ωB97M-V/SMD//B3LYP-D4 run on Si(OSiH₃)₂F–OSiH₃ + H₃O⁺(aq) (Si–O acid hydrolysis, SiO₂ cluster model), 3 further explicit waters, etchant at 1 mol/L, associative path (remark: this method missed its lab check; probably too high, as the hydronium must stay beside the bond) finished: ΔE(TS3, Si–O cleavage) relative to isolated reactants = 2.8 kJ/mol, ΔE_el(separated reactants → product complex) = -18.4 kJ/mol